Simulation summary

Formula & Space group & Method & Effective density of valence states at 300 K [per cm³] & Distance to the next valence band of its spin [eV] & Distance to the valence top of the other spin [eV] \\
\hline
Br$_{8}$NpPb$_{2}$Rb & P2/m & r2SCAN+rVV10 & 7.8e+20 & 0.04 & 1.40 \\
Mn$_{3}$O$_{24}$P$_{6}$W & R3 & r2SCAN+U & 1.8e+21 & 0.00 & 0.02 \\